Computed values

Formula  Symmetry  Case  Functional  Remark  Result
Si-Si bond cleavage in SiH(OH)2-SiH3 (a cluster model of silicon) by HF2⁻ in aqueous solution  -  microsolvated by 3 extra waters, 1 mol/L etchant, associative route  r²SCAN-D4/SMD//B3LYP-D4  this method missed its lab check  reactant-complex free energy at 25 °C, referenced to the free reactants 1.4 kJ/mol; Gibbs energy of activation Δ‡G for TS1 measured from the isolated reactants (formation of the Si-F bond, 25 °C) 42.5 kJ/mol; relative free energy ΔG of the adduct IM1 at 25 °C (separated reactants taken as zero) 26.3 kJ/mol; relative Gibbs energy of TS2 (Si-Si cleavage, 25 °C, separated reactants = 0) 49.0 kJ/mol; second-intermediate free energy referenced to the free reactants (bond broken, entering group bonded to the centre, 25 °C) 21.1 kJ/mol; Gibbs free energy of TS3 (H transfer) relative to the separated reactants at 25 °C 19.1 kJ/mol
tantalum(III) nitride  P-6m2  WC structure, sheared on the (10-11) plane in the [-12-10] direction, all other stresses zero  PBEsol  -  shear component of the Cauchy stress at an imposed shear strain of 1.4% 3.30 GPa; shear component of the Cauchy stress at an imposed shear strain of 3.5% 8.33 GPa; shear component of the Cauchy stress at an imposed shear strain of 7% 16.5 GPa; shear component of the Cauchy stress at an imposed shear strain of 10.5% 23.5 GPa; shear component of the Cauchy stress at an imposed shear strain of 14% 28.9 GPa; shear component of the Cauchy stress at an imposed shear strain of 17.5% 31.3 GPa
Ru(0001), with a quarter layer of O in hcp hollows (2×2)  -  Cl atom (in Cl4Mo; bonded to Mo) of reacted MoCl5 (split into Cl4Mo (on Ru) and Cl (on Ru)), coverage 0.99 per nm²  r²SCAN ΔSCF on r²SCAN+rVV10 geometries  not checked against measurements; other products may be lower  chemical shift of the chlorine 2p3/2 binding energy relative to chlorine bonded to hydrogen in HCl vapour, corrected by adding the work function of the adsorbate-free surface -4.85 eV; Cl 2p3/2 initial-state shift vs. H-bound Cl in HCl(g), adsorbate-free surface work function added -0.68 eV; Cl 2p3/2 core-level shift minus its initial-state part, both relative to Cl bonded to H in gas-phase HCl and with the adsorbate-free surface work function added -4.17 eV
wurtzite ZnO:Al with 8.33% cation-site substitution and 4.17% of cation sites vacant for charge compensation  -  relaxed lattice parameters and positions (zero stress), one Zn42Al4O48 SQS, no configurational averaging  r²SCAN+rVV10  -  density 5.436 g/cm3; effective polar phonon frequency (⊥ c) 406 cm⁻¹; effective IR-active phonon frequency for E ∥ c 376 cm⁻¹
amorphous gallium-zinc oxide (1:2 Ga:Zn)  -  O atom (bonded to 4 Zn at 1.94 to 2.12 Å), pristine structure from quench run 1  r²SCAN with semicore states  such values missed their lab check; a learned potential made the glass  ¹⁷O C_Q 5.04 MHz
gas-phase dissociative electron attachment e⁻ + SeH(OtBu) → SeH⁻ + OtBu  -  -  r²SCAN-D4//ωB97X-D3(BJ)  not checked against measurements  thermochemical reaction threshold ΔE(0 K) -0.06 eV
CH3CCH2* on Mo(110)  -  -  r²SCAN+rVV10//rev-vdW-DF2  the same calculation in rev-vdW-DF2 missed its lab check; some starts fell apart, so it may be short-lived  formation energy w.r.t. CH4(g) + H2(g) 1.42 eV
amorphous HfF4  -  ligand transfer F* + AlCl(CH3)2 → Cl* + AlF(CH3)2, which hands Cl to a top Hf atom (originally bonded to 6 F), 1.39 nm² cell  RPBE//r²SCAN+rVV10  r2SCAN+rVV10 missed its lab check on barriers; a barrierless path may exist; a ligand has nearly transferred in the adsorbed state; a lower path may exist; much of the barrier may be the way back from a partly reacted state; one site of one small amorphous model  intrinsic activation energy (relative to the adsorbed reactant) 0.89 eV; Ea,overall (largest rise from any state to a later one, incl. desorption) 0.89 eV
Mg substituting for Zr in a TiN(001)/monoclinic ZrO2(010)/TiN(001) stack carrying 5.5 extra O atoms per nm²  -  interface #1, 3.2 Å from the electrode's outermost atomic layer, in the monoclinic phase of ZrO2, CN = 7 (O), 9.2×10¹³/cm²  PBEsol  one site in one model  defect-induced gain in Bader electrons of the electrode -0.82; net Bader charge of the Mg atom 1.74 e
an extra Ga atom in organosilicate glass (SiCOH) with CH2 as a quarter of its bridges  -  charge 0, mean over cells' lowest sites  r2SCAN  the glass is a bond-switching model  Bader effective charge of Ga, positive for electron loss 0.11 e; net spin magnetization 1 μB
the gas-phase dissociation InH3(PMe3) → InH3 + PMe3  -  -  CCSD(T)//ωB97X-D3(BJ)  not checked against measurements  bond dissociation energy at 0 K 0.87 eV
amorphous SiO2 surface bearing 4.1 OH per square nanometer  -  etch step (*O)3Si(OH) + H2O(g) + H2O(g) → (*O)2Si(OH)2 + *OH + H2O(g) (H2O breaking the Si-O back bond, with a second H2O as the proton's relay), Si center with Si-O distances of 1.60, 1.63, 1.64 and 1.64 Å before reaction, 1.64 Å bond cleaved, 1.45 nm² simulation cell  HSE06-D3(BJ)//r²SCAN+rVV10  not checked against measurements; a better way to the gas may need less; one patch of a glass that a learned potential made; one site of one small amorphous model; the surface is metastable, as it has a lower form  E_des of the gaseous product 0.40 eV
amorphous TiO2 surface bearing 4.1 OH groups per nm²  -  reaction O-H* + Hf(MeCp)2Me(OMe) → O-Hf(MeCp)2Me* + MeOH (Hf(MeCp)2Me(OMe) = methoxo(methyl)bis(methylcyclopentadienyl)hafnium), surface cell area 1.46 nm²  HSE06-D3(BJ)//r²SCAN+rVV10  r2SCAN+rVV10 missed its lab check on barriers; one patch of a glass that a learned potential made  Ea from the adsorbed state 0.48 eV; apparent barrier (transition state vs. separated reactants) -1.32 eV
clean Si(001)-2×1 with one P atom just underneath the site  -  reaction PH3(g) → PH2* + H* (dissociative adsorption) at the two atoms of one dimer (bare Si and bare Si), 2.36 nm² supercell  transition-state theory on r²SCAN+rVV10  this method missed its lab check on barriers; the adsorbed state is at another site  log10 of the surface reaction rate constant in s⁻¹, starting from the adsorbed state, at 400 °C 7.5; log10 of the surface reaction rate constant in s⁻¹, starting from the adsorbed state, at 600 °C 8.6; log10 of the surface reaction rate constant in s⁻¹, starting from the adsorbed state, at 800 °C 9.2; log10 of the surface reaction rate constant in s⁻¹, starting from the adsorbed state, at 1000 °C 9.7
hydroxylated (0001) surface of α-Al2O3 with a bridging OH coverage of 15.3 per nm²  -  ordered monolayer of the aminosilane C12H29NSi (O-H* + R-SiMe2(NMe2) → O-SiMe2R* + HNMe2, R = octyl)  BEEF-vdW on rev-vdW-DF2 geometries  this kind of calculation missed its lab check  packing density with the lowest energy per molecule among 2.04, 2.56 and 3.41 2.04 molecules/nm²
Cd + Xe system (two neutral atoms in free space)  -  lowest-energy state found, with respect to the isolated atoms  scalar-relativistic MP2  not checked against measurements  interaction energy at a separation of 1.5 Å 39.54 eV; interaction energy at a separation of 1.6 Å 27.67 eV; interaction energy at a separation of 1.8 Å 13.97 eV; interaction energy at a separation of 2 Å 7.320 eV; interaction energy at a separation of 2.2 Å 3.976 eV; interaction energy at a separation of 2.4 Å 2.216 eV
Ru-decorated Σ9 (221)[1-10] symmetric tilt grain boundary in fcc Cu  -  solute in place of Cu, solute density per area 2.61 nm⁻²  r²SCAN + Landauer transport  this method missed its lab check on pure metals' clean boundaries; the solute hardly binds there; the solute's site lies off the boundary plane; may not be converged  solute contribution to the specific grain boundary resistance 0.358 fΩ m²; RA 0.608 fΩ m²; electron reflection coefficient R (mean) 40.9 %; Landauer–Büttiker conductance per unit area 0.6733 ×10¹⁵ S/m²
*COOH → *CO2 + *H on Mo5Si3(110) (Si-terminated)  -  -  RPBE//rev-vdW-DF2  -  Ea from the adsorbed reactant 0.93 eV
atomic nitrogen adsorbed on the Al–Ni-terminated (110) surface of NiAl  -  1.4 nitrogen atoms per square nanometre, energetically most favourable site  RPBE on rescaled rev-vdW-DF2 geometries  the same calculation in rev-vdW-DF2 missed its lab check on pure metals  N adsorbate formation energy relative to NH3(g) less 3/2 H2(g) (negative means exothermic) 0.96 eV
an isolated pair of neutral Se and In atoms  -  lowest electronic state found, classical scattering by the repulsive part of the potential, by centre-of-mass energy  scalar-relativistic r²SCAN  not checked against measurements  momentum-transport cross section for collisions at 100 eV 4.66 Å²; momentum-transport cross section for collisions at 300 eV 3.00 Å²; momentum-transport cross section for collisions at 1000 eV 1.69 Å²; momentum-transport cross section for collisions at 3000 eV 0.881 Å²
AbA-BcB-CaC-AbA-BcB stacked MoSe2 with layer number N = 5  -  stacking notation starts at the bottom, capitals mark anions  optB86b-vdW  not checked against measurements  vertical distance between the adjacent surface atomic planes of layers 1 and 2, counted from the bottom 3.168 Å; vertical distance between the adjacent surface atomic planes of layers 2 and 3, counted from the bottom 3.168 Å; vertical distance between the adjacent surface atomic planes of layers 3 and 4, counted from the bottom 3.168 Å; vertical distance between the adjacent surface atomic planes of layers 4 and 5, counted from the bottom 3.168 Å
an O vacancy in a stack of amorphous HfO2 between TiN(001) electrodes  -  4.3 Å from the electrode's outer plane at interface 1, in the amorphous HfO2, at a site bonded to 2 Hf, 8.6×10¹³ per cm²  LAK  one site in one model; only metastable here; not checked against measurements  formation energy at the metal gate Fermi level, chemical potential from O2 molecules 6.46 eV; O scavenging energy, site to electrode interstitial (negative if favorable) 8.36 eV; O scavenging energy, site to pre-existing electrode N vacancy (negative if favorable) 1.94 eV; O transfer energy from this site to the nearer interface (negative = favourable) 2.22 eV
an isolated pair of neutral Ne and Co atoms  -  lowest electronic state found, spin-unrestricted  scalar-relativistic r²SCAN  -  number of excess majority-spin electrons at a distance of 1.8 Å 3; number of excess majority-spin electrons at a distance of 2 Å 3; number of excess majority-spin electrons at a distance of 2.2 Å 3; number of excess majority-spin electrons at a distance of 2.4 Å 3; number of excess majority-spin electrons at a distance of 2.6 Å 3
H-decorated O vacancy near the interface of amorphous HfO2 on amorphous InGaZnO4  -  0.0 Å deep in a-HfO2, measured from interface 1  r2SCAN  one site in one model; includes a wider rearrangement of the stack; not checked against measurements  energy gain on capture of a free H atom (positive if bound) without change of the charge state +1 4.87 eV
gallium monoarsenide  F-43m  primary As recoil, single 15.7 eV recoil along [0.17 -1 0.01] in a 144-atom cell at 0 K, 4-fold Ga coordination, launched 48° from the vector to a bonded neighbour, initial line of flight passing 1.6 Å from the Ga atom 4.4 Å ahead  r²SCAN molecular dynamics  -  final number of arsenic vacancies (V_As) 1; final number of gallium vacancies (V_Ga) 0.00; number of displaced atoms remaining (interstitial, off-site or antisite) 3; number of same-species replacements 0.00; final PKA distance d_final from its starting site 4.6 Å
m-hafnium(IV) oxide  -  Hf_i, spin state with total moment 0 μB for defect charge +2 and 1 μB for defect charge +1  HISS  a lower electronic state was found; such barriers missed their lab check, and real ones can be far lower  classical activation energy for electron capture at charge +2, from the CC diagram 0.21 eV; Marcus activation energy for electron capture by the defect in charge state +2 0.18 eV
Bi dissolved interstitially in a-SiCN:H with 39% H  -  charge state q = +3, lowest-energy site per supercell, averaged over supercells  r2SCAN  the glass is a bond-switching model  Bader effective charge of Bi, positive for electron loss 1.47 e; net spin magnetization 0 μB
gaseous SnMe3(NH2)  -  name: amidotrimethyltin  ωB97M-V//ωB97X-D3(BJ)  -  energy change of the cation on relaxation from the neutral geometry -0.68 eV
the reaction cyclo[CCHCH(O)CH2CH2CH]* → cyclo[CCCH2CH2CH(O)CH]* + H* on W(110)  -  -  rev-vdW-DF2  -  C–H distance in the transition state, breaking bond 1.50 Å; rigid-slab imaginary frequency at the first-order saddle point, given as a positive number 965 cm⁻¹; net adsorbate charge at the transition state from Bader analysis -1.96 e; zero-point energy correction to the forward activation energy -0.13 eV
monoclinic zirconium(IV) oxide  -  C_i, charge +1, spin 1/2, about C1 symmetry, nucleus: Zr with 7 O at 2.07 to 2.37 Å and 1 C at 2.34 Å, 2.34 Å from the atom with the most spin  DD-PBE0 on HSE06 geometries  this charge is never the stable one; the isotropic part is numerically unsure by about 3 MHz; the isotropic part lacks core polarization  isotropic ⁹¹Zr HFCC 9.38 MHz
monoclinic gallium sesquioxide  -  O_i-O_i complex, most stable configuration of each charge state  HSE06  not checked against measurements  minimum principal component of the elastic dipole tensor for q = 0 (positive = expansive) 8.5 eV; middle principal value of the elastic dipole tensor Pij at q = 0 (positive = expands the crystal) 13.6 eV; highest principal component of the elastic dipole tensor, P_max (charge state 0, positive for expansion of the host) 44.1 eV
InGaZnO4  P2/m  interstitial H next to interstitial O, with its cations ordered, net spin 1 μB at charge +2 and 0 μB at charge +1, in a metastable form at charge +1  HISS  the pair isn't bound at some charges  ΔQ (+2/+1) 4.30 amu^½ Å; peak atomic displacement for the +2/+1 charge-state pair 1.07 Å